First-principles data

The point defect V(Te)^0 (next to 6 Ca) in monoclinic ordered Ba0.2Ca0.8Te (#12) (simulation box of 30 atoms) was studied in r²SCAN (remark: doubtful: the moment doesn't fit the electron count, so bands are partly filled on this k-mesh), where its net spin magnetization integrated over the cell equals 0.963 Bohr magnetons and its largest on-site spin moment equals 0.016 Bohr magnetons.

Within r²SCAN, the point defect Te(As) in monoclinic As2BK3 (#15) (1 out of 8) is found to have a net spin magnetization integrated over the cell of 1 Bohr magnetons and a largest on-site spin moment of 0.254 Bohr magnetons.

The point defect V(Ga)^0 (site 3 of 4) in rhombohedral Al2As7Ga4In (#160) (simulation box of 42 atoms) was studied in r²SCAN (remark: doubtful), where its net spin magnetization integrated over the cell equals 0.250 Bohr magnetons and its largest on-site spin moment equals 0.052 Bohr magnetons.

Within GGA-PBEsol, the point defect V(O)^0 (site 3 of 3) in monoclinic Cu2F2H3KO8P2 (#12) (simulation box of 36 atoms) (remark: doubtful: the moment doesn't fit the electron count, so bands are partly filled on this k-mesh) is found to have a net spin magnetization integrated over the cell of 3.428 Bohr magnetons and a largest on-site spin moment of 0.630 Bohr magnetons.

Within rVV10+U, the point defect Mo(Sn) in ilmenite-type CaO3Sn (1 out of 6) is found to have a net spin magnetization integrated over the cell of 2 Bohr magnetons and a largest on-site spin moment of 1.911 Bohr magnetons.

Within GGA-PBEsol, the point defect Fe(Sc) in hexagonal delafossite CuO2Sc (1 out of 8) is found to have a net spin magnetization integrated over the cell of 5 Bohr magnetons and a largest on-site spin moment of 3.858 Bohr magnetons.

The point defect Sb(Pd)^0 (site 1 of 4) in tetragonal Cr2Pd9Sb (#123) (simulation box of 24 atoms) was studied in AM05 (remark: doubtful), where its net spin magnetization integrated over the cell equals 13.12 Bohr magnetons.

Within r²SCAN, the point defect Mo(Si) in beta-Lu2O7Si2 (1 out of 6) is found to have a net spin magnetization integrated over the cell of 2 Bohr magnetons and a largest on-site spin moment of 1.081 Bohr magnetons.

Within optB86b-vdW, the point defect Mo(Mg) (4-fold site) in low-pressure BMg3N3 (1 out of 24) is found to have a net spin magnetization integrated over the cell of 2 Bohr magnetons and a largest on-site spin moment of 1.161 Bohr magnetons.

The point defect As(In)^0 (site 3 of 6) in triclinic As6GaIn6N (#1) (simulation box of 42 atoms) was studied in HSE (remark: doubtful), where its net spin magnetization integrated over the cell equals 0.500 Bohr magnetons and its largest on-site spin moment equals 0.064 Bohr magnetons.

The point defect Sc(Cd) in chalcopyrite As2CdSi (#122) (1 out of 8) was studied in vdW-DF2 (remark: doubtful), where its net spin magnetization integrated over the cell equals 0.214 Bohr magnetons and its largest on-site spin moment equals 0.101 Bohr magnetons.

Within r²SCAN, the point defect Cd(Ta) in trirutile O6Ta2Zn (1 out of 8) is found to have a net spin magnetization integrated over the cell of 2.934 Bohr magnetons and a largest on-site spin moment of 0.351 Bohr magnetons.